At the rev-vdW-DF2 level, an ordered monolayer of the carboxylic acid C12H22O2 (R-COOH → RCOO* + H*, R = undec-10-enyl, H* on a surface anion) on clean anatase TiO2(101) surface (remark: this kind of calculation missed its lab check) shows a SAM packing density with the lowest energy per adsorbate (2.58 vs 3.45 vs 5.17) of 3.45 molecules/nm².